Calculated properties

Crystal; System; Functional; Remark; Bader effective charge of the Se being attacked [e]; Bader charge of the leaving selenium [e]; Bader effective charge of the O atom originating from the molecule [e]; Bader charge of the transferred hydrogen [e]
glassy GeSe2; reaction Se-Se + CH3OH → Se-OCH3 + H-Se of one molecule with one Se-Se bond, at one 2.35 Å bond picked as typical, with the attacked Se bonded to 1 Se and 1 Ge, and the leaving Se to 1 Se and 1 Ge at an angle of 97° to the bond, with the molecule beside it, before it reacts; r²SCAN+rVV10; a learned potential made the glass; -0.22; -0.22; -1.19; 0.60